Compound & Case & Method & Remark & log10 of the W(110)/SiO2 uptake rate ratio at 250 °C & log10 of the W(110)/SiO2 uptake rate ratio at 400 °C & log10 of the W(110)/SiO2 uptake rate ratio at 550 °C \\
\hline
clean (110) surface of tungsten in comparison with amorphous SiO2 bearing 4.1 OH per square nanometer & initial uptake of MoOCl4 after the inhibitor 3-hexyne (100 Pa; a layer with a one-molecule gap in each cell wherever it stays), precursor supplied at 10 Pa & transition-state theory on r²SCAN+rVV10 (no better than guessing on published processes) & this method missed its lab check on sticking probabilities; first steps on ideal surfaces, not a film's selectivity; one patch of a glass that a learned potential made; the slab has a lower form; this approach missed its lab check on selectivity; uptake on W(110) may be too high & 1.2 & 1.8 & 2.3 \\